Simulation summary

* RuSb (Pnma): r2SCAN meta-GGA percent change of axes for 1 percent of volume (a) 0.10, percent change of axes for 1 percent of volume (b) 0.52, percent change of axes for 1 percent of volume (c) 0.38
* SrNiC2 (Amm2): r2SCAN meta-GGA (remark: signs depend on the cell's orientation) piezoelectric stress coefficient (e15) -0.09 C/m², piezoelectric stress coefficient (e24) -0.12 C/m², piezoelectric stress coefficient (e31) 0.36 C/m², piezoelectric stress coefficient (e32) 0.66 C/m², piezoelectric stress coefficient (e33) -0.21 C/m²
* InAl3Sb4 (P-43m): r2SCAN meta-GGA mean static permittivity 12.5, mean polar phonon 32 meV, mean phonon 22 meV
* ZnAl2Te4 (I-4): r2SCAN+rVV10 mean phonon frequency (Zn) 135 cm-1, mean phonon frequency (Al) 282 cm-1, mean phonon frequency (Te) 106 cm-1
* Sb(SeO3)F (P21/m), holes: r2SCAN with spin–orbit coupling Seebeck coefficient at 900 K (doping 1e+18 per cm³) 804 μV/K, Seebeck coefficient at 900 K (doping 1e+19 per cm³) 605 μV/K, Seebeck coefficient at 900 K (doping 1e+20 per cm³) 408 μV/K, Seebeck coefficient at 900 K (doping 1e+21 per cm³) 213 μV/K
* CsErP2O7 (P21/c): r2SCAN meta-GGA vibrational free energy (50 K) 84 meV/atom, vibrational free energy (100 K) 82 meV/atom, vibrational free energy (200 K) 70 meV/atom, vibrational free energy (298 K) 51 meV/atom, vibrational free energy (600 K) -39 meV/atom, vibrational free energy (1000 K) -210 meV/atom
* K2Co(HPO3)2·2H2O (C2/m): r2SCAN+U isochoric specific heat at 298 K 0.826 J/(g K)
* YScCr2O8 (F222): r2SCAN+U mean phonon frequency 376 cm-1, Debye temperature of the mean phonon frequency 721 K, widest phonon gap 286 cm-1, zero point energy 69.9 meV/atom, isochoric specific heat at 298 K 0.615 J/(g K)
* monoclinic FePO4: r2SCAN+U net magnetic moment 0.00 μB/atom
* GdBiO4 (C2/c), at T = 600 K: r2SCAN meta-GGA lattice thermal conductivity (a) 2.9 W/(m K), lattice thermal conductivity (b) 2.0 W/(m K), lattice thermal conductivity (c) 2.6 W/(m K)
* YGeF7 (P21), electrons: r2SCAN with spin–orbit coupling highest power factor over relaxation time (300 K) 3.6 ×10¹⁰ W/(m K² s), highest power factor over relaxation time (600 K) 8.9 ×10¹⁰ W/(m K² s), highest power factor over relaxation time (900 K) 13 ×10¹⁰ W/(m K² s)
* BaSn(PO4)2 (P-3): r2SCAN meta-GGA rms displacement along one axis at 298 K (Ba) 0.100 Å, rms displacement along one axis at 298 K (Sn) 0.069 Å, rms displacement along one axis at 298 K (P) 0.072 Å, rms displacement along one axis at 298 K (O) 0.101 Å
* monoclinic NiP2 (C2/c), at 600 K: r2SCAN meta-GGA median speed (heat carriers along the worst direction) 2.5 km/s, median lifetime (heat carriers along the worst direction) 34 ps
* LaMgB3O7 (Cmme): r2SCAN meta-GGA mean phonon frequency (La) 131 cm-1, mean phonon frequency (Mg) 370 cm-1, mean phonon frequency (B) 824 cm-1, mean phonon frequency (O) 558 cm-1
* Bi2S3 (C2/m): r2SCAN with spin–orbit coupling (remark: The undoped crystal's own electrons and holes change the coefficient by 10 μV/K or more up to 10¹⁹ per cm³ at 600 K and up to 10²⁰ at 900 K, and the second set's often at heavier doping and lower temperature too. Those values, of which some even have their sign reversed, hang on the gap, and on giving electrons and holes the same relaxation time. r2SCAN usually makes a gap too narrow. HSE06 gives these bands a gap of 0.62 eV) undoped conductivity over relaxation time (third, 300 K) 0.00053 ×10¹⁸ per Ω m s, undoped conductivity over relaxation time (third, 600 K) 0.064 ×10¹⁸ per Ω m s, undoped conductivity over relaxation time (third, 900 K) 0.36 ×10¹⁸ per Ω m s
* LaCrSe3 (Pnma): r2SCAN meta-GGA theoretical band gap 0.34 eV
* Bi2MgF12 (P-1): r2SCAN+rVV10 rms displacement at 298 K (Bi, a) 0.099 Å, rms displacement at 298 K (Bi, b) 0.095 Å, rms displacement at 298 K (Bi, c) 0.103 Å, rms displacement at 298 K (Mg, a) 0.105 Å, rms displacement at 298 K (Mg, b) 0.099 Å, rms displacement at 298 K (Mg, c) 0.112 Å
* SrPtWO6 (P312), at T = 300 K: r2SCAN meta-GGA lattice thermal conductivity within one 100 nm grain (a) 4.0 W/(m K), lattice thermal conductivity within one 100 nm grain (b) 4.0 W/(m K), lattice thermal conductivity within one 100 nm grain (c) 2.1 W/(m K)
* Ba2GaNbO6 (Fm-3m): r2SCAN meta-GGA nearest neighbours (Nb–O) 2.00 Å, nearest neighbours (Ga–O) 2.03 Å, nearest neighbours (Ba–O) 2.85 Å
* Sr6Sc2Al4O15 (C2): r2SCAN meta-GGA (remark: signs depend on the cell's orientation) piezoelectric stress coefficient (e14) -0.03 C/m², piezoelectric stress coefficient (e16) 0.35 C/m², piezoelectric stress coefficient (e21) 0.39 C/m², piezoelectric stress coefficient (e22) 0.43 C/m², piezoelectric stress coefficient (e23) 0.10 C/m², piezoelectric stress coefficient (e25) -0.10 C/m²
* Sr2NiMoO6 (I4/m): PBEsol+U electronic permittivity 5.38, ionic permittivity 17.2, refractive index 2.32, birefringence 0.002, reflectance below the gap 0.158, electronic polarisability 17.1 Å³ per formula unit
* RbAuCl4 (C2/c), holes: HSE06 with spin–orbit coupling (remark: The holes are so heavy that they may hop rather than move in bands, which the calculation assumes) Seebeck coefficient at 600 K (doping 1e+18 per cm³) 815 μV/K, Seebeck coefficient at 600 K (doping 1e+19 per cm³) 616 μV/K, Seebeck coefficient at 600 K (doping 1e+20 per cm³) 418 μV/K, Seebeck coefficient at 600 K (doping 1e+21 per cm³) 218 μV/K
* Ca2AlSbO6 (P21/c): r2SCAN meta-GGA formation energy -2.80 eV/atom
* farringtonite-type Co3(PO4)2 (P21/c), at T = 600 K: r2SCAN+U frequency below which heat is carried (50%) 62 cm-1, frequency below which heat is carried (90%) 176 cm-1